DFT results

Crystal & Space group & Theory & Formation energy [eV/atom] \\
\hline
W$_2$Mo$_2$SeS$_7$ & P1 & PET-OMat-S+D3(BJ) (machine-learned potential) & -0.93 \\